Calculated properties

compound; symmetry; system; functional; remark; principal ⁸⁹Y hyperfine value (smallest in size) [MHz]; principal ⁸⁹Y hyperfine value (middle in size) [MHz]; principal ⁸⁹Y hyperfine value (largest in size) [MHz]
cubic Y2O3; Ia-3; N on O's site, charge +2, spin 1/2, about C1 symmetry, nucleus: Y with 6 O at 2.16 to 2.56 Å, 3.43 Å from the atom with the most spin, mean of 2 alike; HSE06; the isotropic part lacks core polarization; -3.69; -3.72; -5.99